Formula	System	Functional	Remark	Result
(0001) face of β-Si₃N₄ carrying 6.0 Si–H and 6.0 NH per nm²	etch step (*N)2(*NH)SiH + H2O(g) → (*N)2SiH(OH)···*NH2 (H2O adding across the Si-N back bond (to *NH)), simulation box with 1.50 nm² in-plane area	rev-vdW-DF2//r²SCAN+rVV10	not checked against measurements	reactant adsorption energy (negative if bound) -0.37 eV; E_rxn (product minus isolated reactants) 0.54 eV
Si₀.₅Ge₀.₅(100) with coadsorbed OH (on every dimer Si) and H (on every dimer Ge) in an alternating-side pattern along the row	etch step (*Ge)(*GeH)(*Si)Si(OH) + HCl(g) → (*Ge)(*Si)SiCl(OH) + *GeH2 (HCl breaking the Si-Ge dimer bond), Si site with initial bond lengths Si–O 1.66 Å, Si–Si 2.36 Å, Si–Ge 2.40 and 2.46 Å, cleavage of the 2.46 Å bond, 1.22 nm² surface cell	HSE06-D3(BJ)//r²SCAN+rVV10	not checked against measurements; one random arrangement of the alloy	reactant adsorption energy (negative if bound) -0.49 eV; E_rxn (product minus isolated reactants) -1.07 eV
α-phase AlF₃(11-20)	ligand transfer F* + AlCl(CH3)2 → Cl* + AlF(CH3)2, which hands Cl to a top Al atom (originally bonded to 5 F), periodic surface cell, 1.39 nm² in area	HSE06-D3(BJ)//r²SCAN+rVV10	not checked against measurements	adsorption energy before reaction (negative if bound) -1.92 eV; ΔE (separated reactants → separated products) 0.04 eV; energy of the adsorbed products relative to the separated reactants, before desorption -1.96 eV; E_des(product) 2.00 eV
MgO(100) (clean surface)	etch step *MgCl + HCl(g) → *MgCl-Cl + H (on 1 O) (HCl splitting its H-Cl bond; once the site has reacted with 1 HCl), simulation box with 1.41 nm² in-plane area	r²SCAN+rVV10	not checked against measurements	reactant adsorption energy (negative if bound) -0.77 eV
hydroxylated rutile SnO₂ (110) surface with terminal and bridging OH densities of 4.7 and 4.7 nm⁻² respectively	reaction O-GaCl2* + H2O → O-GaCl(OH)* + HCl (co-reactant's ligand exchange; following O-H* + GaCl3 → O-GaCl2* + HCl; the grafted Ga is bonded to one O and one OH of the surface), slab model with a 1.29 nm² lateral cell	HSE06-D3(BJ)//r²SCAN+rVV10	not checked against measurements; sensitive to the slab's thickness	adsorption energy before reaction (negative if bound) -0.78 eV; energy of the separated products relative to the separated reactants 0.45 eV; reaction energy at the most stable site found, from separated reactants to separated products 0.33 eV; E(adsorbed products) − E(separated reactants), before desorption 0.20 eV; energy required to desorb the gaseous product 0.25 eV
H-terminated Ge(111) (one H per surface Ge atom)	etch step (*Ge)SiI3 + HF(g) → *GeH + SiI3F(g) (HF breaking the last Si-Ge back bond), simulation box with 1.25 nm² in-plane area	rev-vdW-DF2//r²SCAN+rVV10	not checked against measurements	reactant adsorption energy (negative if bound) -0.22 eV; ΔE_rxn with reactants and products at infinite separation -0.42 eV; reaction energy ΔE_r (free reactants to adsorbed products, desorption excluded) -0.78 eV; E_des of the gaseous product 0.35 eV
F-terminated m-ZrO₂(-111) (18.0 F nm⁻²)	ligand transfer F* + SOCl2 → Cl* + SOFCl, which hands Cl to a top Zr atom (originally bonded to 5 F and 3 O), periodic surface cell, 1.33 nm² in area	RPBE//r²SCAN+rVV10	not checked against measurements; the starting site has a lower form; the surface is metastable, as it has a lower form	adsorption energy before reaction (negative if bound) 0.33 eV
GaN(0001) with three F for every four top Ga atoms	etch step *GaF2 + HF(g) → *GaF2-F + H (on 1 N) (HF splitting its H-F bond), periodic surface cell, 1.05 nm² in area	r²SCAN+rVV10	not checked against measurements; the polar slab has an unscreened field	adsorption energy before reaction (negative if bound) -1.29 eV
clean α-Al₂O₃(0001)	ligand transfer O* + TiF4 → O-TiF3* + F*, which hands F to a top Al atom (originally bonded to 3 O), periodic surface cell, 1.37 nm² in area	RPBE//r²SCAN+rVV10	not checked against measurements	adsorption energy before reaction (negative if bound) -2.75 eV; energy change from the separated reactants to the product -3.02 eV
ScF₃(100) slab at its fivefold-coordinated site	ligand transfer F* + CCl4 → Cl* + CFCl3, which hands Cl to a top Sc atom (originally bonded to 5 F), periodic surface cell, 1.62 nm² in area	HSE06-D3(BJ)//r²SCAN+rVV10	not checked against measurements	adsorption energy before reaction (negative if bound) -0.65 eV; ΔE (separated reactants → separated products) -0.14 eV; energy of the adsorbed products relative to the separated reactants, before desorption -0.35 eV; E_des(product) 0.21 eV
hydroxylated bixbyite In₂O₃(111), OH_br density = 3.4 nm⁻² (br = bridging)	reaction O-Sn(tBu)(NMe2)2* + H2O → O-Sn(tBu)(NMe2)(OH)* + HNMe2 (co-reactant's ligand exchange; following O-H* + Sn(tBu)(NMe2)3 → O-Sn(tBu)(NMe2)2* + HNMe2; the grafted Sn is bonded to one O of the surface), slab model with a 1.78 nm² lateral cell	rev-vdW-DF2//r²SCAN+rVV10	not checked against measurements	adsorption energy before reaction (negative if bound) -0.73 eV; energy of the separated products relative to the separated reactants -0.02 eV; reaction energy at the most stable site found, from separated reactants to separated products -0.22 eV; E(adsorbed products) − E(separated reactants), before desorption -0.27 eV; energy required to desorb the gaseous product 0.24 eV
adsorbate-free Au(111)	reaction N2H4 → NH2* + NH2* (dissociative adsorption), slab model with a 1.16 nm² lateral cell	RPBE//r²SCAN+rVV10	not checked against measurements	adsorption energy before reaction (negative if bound) -0.08 eV; energy change on going from the separated reactants to the product 1.49 eV; reaction energy relative to the separated reactants, product at the best site found 0.82 eV
amorphous SiO₂ carrying 2.1 O-bound trimethylsilyl groups and 2.1 OH on each square nanometer	etch step (*O)3Si(OSi(CH3)3) + HCl(g) → (*O)3SiCl + Si(CH3)3(OH)(g) (HCl replacing OSi(CH3)3), scission of the 1.59 Å bond at the Si with starting Si-O bonds of 1.59, 1.61, 1.65 and 1.65 Å, in-plane cell area 1.45 nm²	HSE06-D3(BJ)//r²SCAN+rVV10 with a ωB97M-V cluster correction	not checked against measurements; one patch of a glass that a learned potential made; one site of one small amorphous model	reactant adsorption energy (negative if bound) -0.39 eV; ΔE_rxn with reactants and products at infinite separation 0.69 eV; reaction energy ΔE_r (free reactants to adsorbed products, desorption excluded) 0.20 eV; E_des of the gaseous product 0.49 eV
GaP(001)-(2×2):H	reaction Si2H6(g) + H* → SiH3* + SiH4(g) (exchange with a surface group; the molecule's Si atom bonds to the surface group's H atom, and the rest of the molecule stays on the surface) at a surface P atom, one H per dimer, 1.18 nm² cell	HSE06-D3(BJ)//r²SCAN+rVV10	not checked against measurements	reactant adsorption energy (negative if bound) -0.67 eV; reaction energy with reactants and products at infinite separation 0.21 eV; energy of reaction with all products still adsorbed, relative to the isolated reactants -0.09 eV; ΔE_des (gaseous product) 0.29 eV
β-ZrF4(100)	ligand transfer F* + Al(CH3)2(OCH3) → OCH3* + AlF(CH3)2, which hands OCH3 to a top Zr atom (originally bonded to 6 F), 1.54 nm² cell	r²SCAN+rVV10	not checked against measurements	adsorption energy before reaction (negative if bound) -2.47 eV; ΔE (separated reactants → separated products) -0.65 eV; energy of the adsorbed products relative to the separated reactants, before desorption -2.53 eV; E_des(product) 1.89 eV
adsorbate-free Rh(111)	reaction SiCl4 → SiCl3* + Cl* (dissociative adsorption), slab model with a 0.99 nm² lateral cell	r²SCAN+rVV10	not checked against measurements; r2SCAN+rVV10's magnetism here may be an artefact	adsorption energy before reaction (negative if bound) -0.78 eV; energy change on going from the separated reactants to the product -2.64 eV; reaction energy relative to the separated reactants, product at the best site found -2.78 eV